* CdMgZn4O6 (space group #146): DFT-r2SCAN (remark: doubtful: it includes the strain energy of another functional's geometry) ΔH_mix relative to CdZn5O6 (R3) and CdMg5O6 (R3) -1.289 meV/atom